First-principles data

Task: estimate the LAK ΔSCF on r²SCAN geometries result for an O atom (neighbours Ga at 1.86 Å (which has 4 O), Ga at 1.91 Å (5 O), Zn at 1.94 Å (4 O)) in amorphous Ga-Zn-O with Ga:Zn = 1:2 (melt-quench model no. 6, without defects) (remark: not checked against measurements; a learned potential made the glass).
Answer: core-level O 1s binding-energy shift (relative to its element's mean in the defect-free film) 0.09 eV

Task: estimate the r²SCAN ΔSCF result for an O atom (neighbours Zn at 1.93 Å (which has 3 O), Zn at 2.05 Å (5 O), Ga at 2.06 Å (5 O), In at 2.19 Å (5 O); 2.49 Å from the defect) at an O vacancy holding one H (charge +1; as H on metal; the missing O was bonded to 1 In, 1 Ga and 1 Zn; nearest metals Ga at 1.7 Å, Zn at 1.8 Å, In at 2.3 Å, Zn at 3.4 Å and In at 3.5 Å) in amorphous indium gallium zinc oxide with an atomic ratio of In:Ga:Zn = 5:1:3 (remark: not checked against measurements; a learned potential made the glass; without the cell's charged background, about 0.2 eV higher per unit of positive charge).
Answer: core-level O 1s binding-energy shift (relative to its element's mean in the defect-free film) 0.12 eV

Q: What does r²SCAN ΔSCF on r²SCAN+rVV10 geometries give for an O atom (in C3H11AlNO3; bonded to H and O; accepting an H bond from O) of the adsorbed product of the step O-AlH2(NMe3)* + O3 → O-AlH(NMe3)(OOOH)* (earlier: AlH3(NMe3) binds at O-H and loses H as H2) on α-cristobalite SiO2(101) with 4.9 single silanols per nm² (coverage 0.61 per nm²) (remark: not checked against measurements; the product may have lower forms; less sure, as electrons probably drifted into a level that the hole pulls down)?
A: The core-level O 1s binding-energy shift (relative to O bonded to O in gaseous O3) is -1.27 eV and the final-state (screening) part of the O 1s shift (relative to O bonded to O in gaseous O3) is -1.22 eV.

Task: estimate the HSE06 ΔSCF on r²SCAN geometries result for a defect pair of a strontium substitutional on zirconium and hydrogen in an interstitial position in m-ZrO2 (charge -1, atom: O with 1 H at 0.98 Å, 2 Zr at 2.18 Å, 1 Sr at 2.45 Å and 1 O at 2.55 Å, 1.0 Å from the defect) (remark: such values missed their lab check).
Answer: core-level O 1s binding-energy shift (relative to the same site in the perfect crystal) 1.52 eV and core-level O 1s binding-energy shift (relative to the mean over O's sites in the perfect crystal) 1.27 eV